Computed values

HISS predicts that nitrogen substituting for oxygen together with added fluorine near the amorphous HfO₂/amorphous In₂O₃ interface (depth in a-In₂O₃ = 0.6 Å, relative to interface 1) (remark: one site in one model; a metastable level in HSE06; the glass itself may hold the carrier; includes a wider rearrangement of the stack; its depth differs with its charge; the same calculation in HSE06 missed its lab check) has a thermodynamic charge-state transition energy (+2/+1) measured from the valence band top of amorphous In₂O₃ of 2.72 eV, a thermodynamic charge-state transition energy (+1/0) measured from the valence band top of amorphous In₂O₃ of 2.73 eV and a thermodynamic charge-state transition energy (0/-1) measured from the valence band top of amorphous In₂O₃ of 2.76 eV.